- CaIn2Te4 in I4/m: PET-OMAD-S (machine-learned potential) compression modulus 19 GPa
- Cr3Co4Zn in R-3m: GGA-PBEsol compression modulus 238 GPa
- Ta3V2 in I4/mmm: HSE compression modulus 200 GPa
- In2GaP2Sb in I-4m2: GGA-PBEsol compression modulus 60 GPa
- CsTl2InBr4 in P2/m: PET-MAD-S 1.6 (machine-learned potential) compression modulus 17 GPa
- Hf4O in Pm-3m: MACE-MPA-0 (machine-learned potential) compression modulus 142 GPa
- MgZnIn in F-43m: GGA-PBEsol compression modulus 52 GPa
- Ag5In in R32: GGA-PBEsol compression modulus 110 GPa
- HfTiAl6 in P4/mmm: MACE-MPA-0 (machine-learned potential) compression modulus 117 GPa
- HfAuIn in F-43m: GGA-PBEsol compression modulus 126 GPa
- Ca3MgC6 in Pm: GGA-PBEsol compression modulus 70 GPa
- Zr2AuAg in Pmm2: GGA-PBEsol compression modulus 129 GPa
- TiCuB in Cmcm: MACE-MPA-0 (machine-learned potential) compression modulus 168 GPa
- Sc3InAl2N6 in Pmmm: GGA-PBEsol compression modulus 214 GPa
- HfZr3Al4 in Cm: PET-OMAD-S (machine-learned potential) compression modulus 104 GPa
- AuPd2In in P4/mmm: GGA-PBEsol compression modulus 168 GPa
- Zr4N3O in Cmmm: GGA-PBEsol compression modulus 248 GPa
- AgZn4 in C2/m: GGA-PBEsol compression modulus 95 GPa
- Cs2PbCl2At2 in I4/mmm: LDA compression modulus 19 GPa
- Ti6Mo3WAl2 in I4mm: EAM (force field) (remark: doubtful: it relaxed to a cell whose proportions differ from the given one's by over 8%) compression modulus 137 GPa
- CoGaF6 in R-3: CHGNet 0.3.0 (machine-learned potential) compression modulus 33 GPa
- SnGe2N4 in Imma: GGA-PBEsol compression modulus 206 GPa
- Cs2Rb2TlBr5 in C2: HSE12s compression modulus 12 GPa
- SnSi2Ge3 in Imm2: PET-OMAD-S (machine-learned potential) compression modulus 66 GPa
- Mo2ZnC in P-6m2: PET-OMAD-S (machine-learned potential) compression modulus 202 GPa
- InNbS4 in P2/c: MACE-MPA-0+D3(BJ) (machine-learned potential) compression modulus 74 GPa
- WRhAl in P3112: GGA-PBEsol compression modulus 236 GPa
- Ba2Y2Ag2S2TeSe3 in Cm: PET-OMAD-S (machine-learned potential) compression modulus 49 GPa
- TaSnSe2 in P-6m2: HISS compression modulus 69 GPa
- Y3PdAg2 in P4/mmm: GGA-PBEsol compression modulus 83 GPa
- MgZrAuAg in F-43m: r²SCAN compression modulus 115 GPa
- CsBaBr3 in Pnma: GGA-PBEsol compression modulus 15 GPa